Calculated properties

Task: estimate the r2SCAN+rVV10 with HSE06 band edges result for a trigonal SiO₂(10-10)/hexagonal AlN(11-20) stack.
Answer: barrier height for holes going from SiO₂ to AlN -2.37 eV and barrier height for electrons going from AlN to SiO₂ -0.146 eV